Simulation summary

At the TM level, tetragonal ZrAgGa$_{2}$ [P4/mmm] shows a volume of 17.2 Å³/atom.
At the HSE level, BaZnO2 [Cmcm] shows a lattice constant a of 3.477 Å, a lattice constant b of 11.98 Å, a lattice constant c of 5.977 Å, a density of 6.261 g/cm³ and a mean distance to the nearest neighbour of 2.179 Å.
According to r²SCAN, rhombohedral BeCd$_{3}$S$_{2}$Se$_{2}$ [R3m] has a hole mass (harmonic mean over directions) of 0.407 m_e.
According to GGA-PBEsol, orthorhombic Lu$_{2}$Zn$_{2}$Al$_{4}$SiGe [Amm2] (at the lattice parameters of La$_{2}$Zn$_{2}$Al$_{4}$SiGe) has a mean distance to the nearest neighbour of 2.605 Å and a mean distance from the Lu site to its 16 nearest neighbours of 3.319 Å.